Computed values

monoclinic BaCuCrTe₃ [P2₁/m] (T/K = 600) was studied in r2SCAN+rVV10, where its phonon frequency at which cumulative κ_lat reaches 50% of the total equals 31 cm-1 and its phonon frequency at which cumulative κ_lat reaches 90% of the total equals 83 cm-1.